First-principles data

According to optB88-vdW//rev-vdW-DF2, H transfer to the surface (Si3H8* → SiH3SiHSiH3* + H*) on the Si-terminated NbSi2(10-12) slab with a preadsorbed I layer of 5.2 atoms nm⁻² (A = 1.53 nm²) (remark: the same calculation in rev-vdW-DF2 missed its lab check on clean surfaces' barriers; the layer rearranges into a higher form than its reference, and a lower one may exist; it binds differently on the clean surface) has an energy of the transition state less that on the clean surface, both relative to the gas of 0.71 eV.
According to harmonic transition-state theory on RPBE//rev-vdW-DF2, the surface reaction SiCl4* → SiCl3* + Cl* on the silicon-terminated (111) face of C54-phase TiSi2 at an initial N(CH3)2 coverage of 3.7 per nm² (A = 1.36 nm²) (remark: the barrier may be too high, as the path starts above the reactants' lowest state; may be too fast, as any rise to the separated fragments isn't counted) has a log10 of the reaction probability per collision from the gas (300 °C, if the layer doesn't block it) of -23.7.
According to r²SCAN+rVV10, the reaction Se-Se + H2 → Se-H + H-Se of one molecule with one Se-Se bond in GeSe2 in the amorphous state (at one 2.31 Å bond picked for a low transition state and for a low product, with the attacked Se bonded to 1 Se and 1 Ge, and the leaving Se to 1 Se and 1 Ge at an angle of 100° to the bond) (remark: this method missed its lab check on reaction energies; a learned potential made the glass) has a reaction energy (from the free gas and the empty glass, negative if favourable) of -0.31 eV.
At the DFT-HSE06 level, F on O's site next to N on O's site in HfSiO4 (space group I41/amd) (charge -1, spin 1/2, about Cs symmetry) (remark: this charge is never the stable one) shows a net spin on all the F atoms of 0.00 electrons, a net spin on all the Hf atoms of 0.06 electrons, a net spin on all the N atoms of 0.07 electrons, a net spin on all the O atoms of 0.34 electrons and a net spin on all the Si atoms of 0.54 electrons.
According to RPBE on r²SCAN geometries, Mg migration by the vacancy mechanism in Ni2Si (space group Pnma) (on Ni's site, paired with a vacancy of Ni, axes b < a < c) (remark: not checked against measurements; activation energies built on it missed their lab check) has a migration barrier (along [100]) of 1.42 eV, a upper bound on the migration barrier (within the (001) plane) of 1.46 eV, a upper bound on the migration barrier (in all three dimensions) of 1.75 eV and a top of the highest hop in which the guest moves (above the lowest guest-vacancy pair) of 1.29 eV.
At the RPBE//r²SCAN+rVV10 level, the etch step CHF3(g) → CF (on 3 Ta) + F (on 1 Ta) + F (on 3 Ta) + H (on 1 Ta), where that H hasn't left its own atom, but only leans on the surface (CHF3 breaking its C-F bond) on clean tantalum-terminated θ-TaN(0001) surface (cell area 0.89 nm²) (remark: not checked against measurements; a structure isn't fully relaxed; its electronic state is in doubt; the surface is metastable, as it has a lower form) shows an activation barrier (from the adsorbed state) of 0.92 eV, a transition-state energy (relative to the separated reactants) of 1.19 eV, a reverse barrier of 5.09 eV and an overall barrier (largest rise from any state to a later one) of 1.19 eV.
According to RPBE on r²SCAN geometries, a Co_Al center in PtAl2 (space group Fm-3m, No. 225) (chemical-potential range limited by precipitation of the pure elements or by vacancies forming spontaneously, without other compounds as competing phases) (remark: not checked against measurements) has a solution energy (Pt-rich, Co from bulk Co) of 0.34 eV and a solution energy (Al-rich, Co from bulk Co) of 1.66 eV.
According to rev-vdW-DF2, the splitting of surface-bound MoO2Br2 into adsorbed MoOBr2 and one oxygen adatom on the silicon-terminated (112) face of tetragonal MoSi2 precovered with 6.5 bromine atoms per square nanometer (A = 1.24 nm²) (remark: the layer has a lower arrangement that the search missed; the saddle has no imaginary mode on a rigid slab; the surface itself rearranges) has a Mo-O distance in the transition state (breaking bond) of 3.37 Å, a net Bader charge on the adsorbate in the transition state of -2.71 e and a zero-point correction to the forward barrier of -0.02 eV.
According to HSE06 on r²SCAN+rVV10 geometries, polar orthorhombic (Pca21) Hf0.5Zr0.5O2 with Sr on 6.25% of the cation sites and compensating vacancies on 3.12% of the O sites ((111) film at -2% biaxial strain, one quasi-random Hf15Zr15Sr2O62 cell, uniform polarization reversal with the polar and spacer layers swapping roles) has a theoretical band gap (at the transition state) of 5.2 eV.
At the LAK on r²SCAN geometries level, an In atom (bonded to 5 O; 3.85 Å from the defect) at an O vacancy (charge +2; the missing O was bonded to 4 In; nearest metals In at 2.3 Å, In at 2.4 Å, In at 2.5 Å, In at 2.6 Å and Ga at 3.5 Å) in amorphous In-Ga-Zn oxide (In:Ga:Zn = 3:1:2) (remark: such values missed their lab check, which had only other elements; a learned potential made the glass) shows a quadrupole coupling C_Q of ¹¹⁵In of -211 MHz.
At the HSE06 ΔSCF on r²SCAN+rVV10 geometries level, an O atom (in HO2; bonded to O, and to 2 In of the surface) of reacted H2O2 (split into HO2 (on In) and H (on O)) on bare bixbyite In2O3(111) (coverage 0.56 per nm²) (remark: other products may be lower; less sure, as electrons probably drifted into a level that the hole pulls down) shows a core-level O 1s binding energy (from the vacuum level of the adsorbate-free surface, calibrated to one measured line) of 537.43 eV and a core-level O 1s binding-energy shift (relative to the substrate's own line) of 2.53 eV.
According to optB86b-vdW on r²SCAN geometries, Sc on Ta's site in TaC (space group Fm-3m) (remark: not checked against measurements) has a solution energy (against bulk Sc and bulk Ta) of -1.13 eV.